| formula | space group | system | theory | remark | electron affinity [eV] | experiment |
|---|---|---|---|---|---|---|
| tin dioxide | P3₁21, trigonal | (10-10) surface plane, 10.6 Å slab | PBE0@PBE | - | 5.8 | SnO2 (P42/mnm): electron affinity = 4.9 eV |
| ordered Cs₀.₅Rb₀.₅O | Imm2, orthorhombic | (100) surface plane, 8.4 Å slab | PBEsol | - | 1.0 | - |
| ordered SnS₁.₅Se₀.₅ | Pmc2₁, orthorhombic | sheet, 2-layer-thick film | PBE+D3(BJ) | doubtful | 5.6 | - |
| CuPt-ordered Ga₀.₅Al₀.₅As | - | (11-20) surface plane, 8.0 Å slab | HSE06@PBE | - | 3.9 | - |